PBEsol with a finer k-mesh on r²SCAN+rVV10 geometries predicts that the W/o-HfO₂/W stack in short circuit ((001)-oriented Pca2_1 film, (110)-oriented metal) (8 cation planes thick, bcc W strained to fit the film, abrupt single-domain model, polarization counted from cubic fluorite, with 1/2 O removed and 1/2 N added for each outermost cation at its top interface, at the top electrode) (remark: the same calculation in r2SCAN+rVV10 missed its lab check; includes any change in the interface's bonding) has a change in the electron barrier on polarization switching (pointing away from the electrode minus toward it) of 0.34 eV.

RPBE//rev-vdW-DF2 gives the reaction SiO* → O* + Si* on Si-terminated Mo3Si(110) precovered with 17.7 Si per nm² (1.35 nm² cell) (remark: the barrier may be too high, as the path starts above the reactants' lowest state; the search may have missed a lower arrangement of the layer) an energy of the transition state relative to the gas-phase reactant of -1.17 eV and an energy of the transition state less that on the clean surface, both relative to the gas of 0.07 eV.

r²SCAN+rVV10 predicts that adsorbed Pd cluster of size n = 6 on Al(111) (lowest flat-lying form) has a shortest Pd-Pd distance within the cluster of 2.80 Å, a shortest distance to a surface Al atom of 2.41 Å, a net Hirshfeld spin moment on the cluster of 0.0 μB and an adhesion energy against the free cluster frozen in this shape (positive if bound) of 19.69 eV.

DFT (LDA) gives HfO₂ with the tetragonal P42/nmc structure (clamped to the polar phase's (101) plane at +3% biaxial strain, in its own lowest orientation) (remark: the same calculation in r2SCAN+rVV10 missed its lab check; the tetragonal cell is distorted, and is tetragonal only on average) an energy relative to the polar Pca21 film of 21.7 meV per formula unit.

DFT-HSE06 predicts that N_B in BN in F4̄3m, #216 (net spin 1 μB at charge -1 and 0 μB at charge -2, in a metastable form at charge -1) (remark: such energies were too low in their lab check) has a vertical emission energy if radiative (electron capture at charge -1) of 0.19 eV, a vertical photoionization energy (electron release from charge -2) of 1.80 eV, a vertical emission energy if radiative (hole capture at charge -2) of 3.99 eV and a vertical photoionization energy (hole release from charge -1) of 5.60 eV.

r²SCAN+rVV10 on rescaled rev-vdW-DF2 geometries predicts that C49-TiSi₂(021), Si termination, with C in a subsurface interstitial site (axes a < c < b, 1.2 C atoms/nm², most stable site 2.37 to 4.73 Å deep) (remark: the same calculation in rev-vdW-DF2 missed its lab check on pure metals; the real surface would probably be partly covered by its own adatoms) has an absorption energy (C taken from gaseous CH4 minus 2 H2, negative if exothermic) of 3.30 eV and an energy relative to C on the surface of 1.92 eV.

RPBE//rev-vdW-DF2 gives the dissociation of adsorbed N₂H₄ into 2 adsorbed NH₂ on Mo(110) with 2.9 preadsorbed (CH₃)₃CN per nm² (1.75 nm² cell) (remark: not checked against measurements) a reaction energy (each species adsorbed separately) of -2.80 eV.

PBEsol on rescaled r²SCAN geometries gives Brᵢ in IrAl in Pm3̄m, #221 (under 1 bar each of HBr and H2, if no compound forms) (remark: not checked against measurements; the real crystal is probably full of vacancies, unlike this ideal one; the small cell strains the interstitial, raising its energy) a log10 of the solubility in Br atoms per host atom (100 °C) of -148.8, a log10 of the solubility in Br atoms per host atom (400 °C) of -84.6 and a log10 of the solubility in Br atoms per host atom (800 °C) of -54.7.

r²SCAN+rVV10 gives a surface Zr atom (bonded to 6 O, and to Cl of the adsorbate; 1.2 Å below the adsorbate-free surface's top heavy atom) beside intact adsorbed TaCl5 on hydroxylated m-ZrO₂(1̄11) at a bridging OH coverage of 4.5 nm⁻² (coverage 0.75 per nm²) (remark: a bond of the surface opens) a shortest bond length Zr-O of 2.01 Å, a longest bond length Zr-O of 2.42 Å and a bond length Zr-Cl (to the adsorbate) of 2.80 Å.

DFT-HSE06 gives O_i point defect near the interface of a-ZrO₂ on a-Al₂O₃ (5.5 Å into the amorphous Al2O3 from interface 1, bonded to 2 Al + 1 O at charge 0, bonded to 4 Al at charge -2) (remark: one site in one model) a net spin moment (charge state 0) of 0.00 μB, a length of the O atom's shortest bond, to O (charge state 0) of 1.428 Å and an intrinsic atomic orbital (IAO) charge of the O atom (charge state 0) of -0.43 e.

HSE06 on r²SCAN+rVV10 geometries gives rock salt-type GaN:Mg,Sn (12.5% Mg, 12.5% Sn, relative to all cations) (stress-free, one quasi-random Ga36Mg6Sn6N48 cell) (remark: the same calculation in r2SCAN+rVV10 missed its lab check) an energy relative to the wurtzite phase of 690.2 meV per formula unit.

rev-vdW-DF2 gives an isolated Nb adatom on the bare ZrN(100) surface (remark: the same calculation in r2SCAN+rVV10 missed its lab check on metal adatoms; the program warned about an electronic state) an adsorption energy from the free atom (negative if bound) of -4.340 eV.

RPBE//r²SCAN+rVV10 gives the reaction WF6 → WF5* + F* (dissociative adsorption) on bare InP(110) (1.47 nm² cell) (remark: not checked against measurements) an adsorption energy before reaction (negative if bound) of 0.38 eV and a reaction energy (from the separated reactants to the product) of 0.48 eV.

HSE06 on r²SCAN geometries predicts that a Zn atom (bonded to 4 O; 2.36 Å from the defect) at two interstitial H from a split H2 (charge 0; as one H on metal and a hydroxyl; the metals nearest to either H are In at 1.9 Å, Zn at 2.4 Å, Zn at 2.4 Å, Zn at 2.5 Å and Zn at 2.5 Å) in amorphous phase of In-Ga-Zn-O with 2:1:2 cation stoichiometry (remark: such values missed their lab check; a learned potential made the glass) has a quadrupole coupling C_Q of ⁶⁷Zn of -13.2 MHz.

rev-vdW-DF2//r²SCAN+rVV10 predicts that a neutral Be atom on Ga's site in GaP(001)-(2×2), H-covered (one H on each dimer, 1.18 nm² cell) (remark: r2SCAN+rVV10 missed its lab check; may include the trapping of the dopant's carrier) has a segregation energy from the tenth atomic layer to the second atomic layer (negative if favourable) of 0.29 eV, a segregation energy from the tenth atomic layer to the fourth atomic layer (negative if favourable) of -0.14 eV, a segregation energy from the tenth atomic layer to the sixth atomic layer (negative if favourable) of 0.00 eV and a segregation energy from the tenth atomic layer to the eighth atomic layer (negative if favourable) of -0.03 eV.

DFT-r2SCAN predicts that a Zn atom (with a share of the trapped electrons; neighbours O at 2.03, 2.06 and 2.07 Å; nearest metal Ga at 2.56 Å; 1.42 Å from the defect) at an O vacancy (charge 0; the missing O was bonded to 1 Ga and 3 Zn; nearest metals Zn at 1.4 Å, Ga at 1.6 Å, Zn at 2.4 Å, Zn at 2.6 Å and Zn at 3.3 Å) in amorphous In-Ga-Zn oxide (In:Ga:Zn = 1:3:6) (remark: such values missed their lab check; a learned potential made the glass; includes a lasting rearrangement of the glass; the sign means little, as η is near 1) has a quadrupole coupling C_Q of ⁶⁷Zn of 12.3 MHz and a field-gradient asymmetry η of 0.86.

RPBE on rescaled r²SCAN geometries gives one additional S atom incorporated in an amorphous MoN matrix (in one cell, at the most stable site, with nearby atoms Mo 2.39, Mo 2.44, Mo 2.52, Mo 2.54, Mo 2.60, N 2.73, Mo 2.77, Mo 2.90 Å away, without zero-point energy) (remark: not checked against measurements; a most stable site has a host atom moved to another place, and a lower one may have been missed; a learned potential made the glass) a solution energy at the most stable site (per atom, from triplet S2 gas) of -0.39 eV.

rev-vdW-DF2 gives the band of the Si-O stretch of O bonded to Hf and Si (mixed with the Hf-O stretch of O bonded to Hf and Si; one mode per cell) at the reacting site before the step O-H* + O-HfI3* → (O)2HfI2* + HI (earlier: HfI4 binds at O-H and loses I as HI) on a-SiO₂ surface at a coverage of 4.1 OH/nm² (1.5 nm² cell) (remark: not checked against measurements; one small patch, and a learned potential made the glass) an infrared intensity (per cell, field normal to the surface) of 280 km/mol.

ωB97M-V/SMD//B3LYP-D4 gives the aqueous cleavage of the Si-Si bond of Si(SiH3)(OH)2-SiH3 (a cluster model of silicon) by F⁻ (1 further explicit water, etchant at 1 mol/L, associative path) (remark: this method missed its lab check; with so few waters the separated reactants lie too high, so the etchant seems too reactive) a Gibbs energy of the reactant complex relative to the separated reactants (25 °C) of -13.5 kJ/mol, a Gibbs energy of the first transition state relative to the separated reactants (Si-F forms, 25 °C) of 2.2 kJ/mol, a Gibbs energy of the first intermediate relative to the separated reactants (adduct, 25 °C) of -13.8 kJ/mol, a Gibbs energy of the second transition state relative to the separated reactants (Si-Si breaks, 25 °C) of -9.3 kJ/mol, a Gibbs energy of the second intermediate relative to the separated reactants (with the bond broken and a new group on the center, 25 °C) of -17.0 kJ/mol and a Gibbs energy of the third transition state relative to the separated reactants (H transfer, 25 °C) of -11.6 kJ/mol.

DFT-HSE06 predicts that a Ga dangling-bond site backed by three N and substituted with Mg, near the interface of SiO₂ on the polar orientations of Al₀.₂₅Ga₀.₇₅N (0.6 Å into the Al0.25Ga0.75N from interface 1, the metal face, (0001), of Al0.25Ga0.75N against SiO2) (remark: one site in one model) has a net spin moment (charge state 0) of 0.00 μB, a length of the Mg atom's shortest bond, to N (charge state 0) of 2.003 Å and an intrinsic atomic orbital (IAO) charge of the Mg atom (charge state 0) of 1.65 e.

rev-vdW-DF2//r²SCAN+rVV10 predicts that the etch step (*Ge)GeH(OH)2 → *GeH + Ge(OH)2(g) (Ge(OH)2 leaving) on Ge(111), with one H on each top Ge atom (1.25 nm² cell) (remark: not checked against measurements) has a reaction energy (to the adsorbed products, before desorption) of 0.43 eV.

rev-vdW-DF2 gives an ordered monolayer of the amine C12H27N (R-NH2 → RNH2*, R = dodecyl) on pristine MgO(100) (4.55 molecules per nm², 2 per cell) a number of gauche bonds in the tails of 0 per cell, a mean number of bonds to the surface of 1 per molecule and a mean bond length from the molecule's N to the surface's Mg of 2.37 Å.

r²SCAN ΔSCF predicts that an O atom (bonded to 1 Al at 1.82 Å and 2 Hf at 2.06 to 2.10 Å; bonded to the added Al; 1.8 Å into the monoclinic HfO2(001) from the electrode's outer plane) at Al on Ti's site (in the electrode's outer plane) in a stack of metal-insulator-metal stack (monoclinic HfO₂(001), Ti₃AlC(001) electrodes) (remark: atoms' shifts narrowly missed their lab check; one small model of the interface; the stack's own moments are left out) has a core-level O 1s binding-energy shift (relative to the same atom without the defect) of 0.07 eV.

B3LYP-D4/C-PCM predicts that the third transition state in the aqueous cleavage of the Si-N bond of Si(CH3)2(NH2)-NHSiH3 (a cluster model of SiCN) by HF with H3PO4 (3 further explicit waters, etchant at 1 mol/L, its parts already together, associative path; at this point: Si-N breaks) (remark: the vibrations don't confirm a saddle) has a Si-N distance (bond to the leaving group) of 2.634 Å.